amorphous InGaZnO4, O atom (bonded to 2 In and 1 Ga; 2.82 Å from the defect) at an O vacancy holding one H (charge +1; as H on metal; the missing O was bonded to 1 In, 1 Ga and 1 Zn; nearest metals Ga at 1.8 Å, Zn at 2.1 Å, In at 2.4 Å, Zn at 3.0 Å and Ga at 3.5 Å) by LAK on r2SCAN geometries (remark: such values missed their lab check; a learned potential made the glass; includes a lasting rearrangement of the glass) => quadrupole coupling C_Q of ¹⁷O 4.37 MHz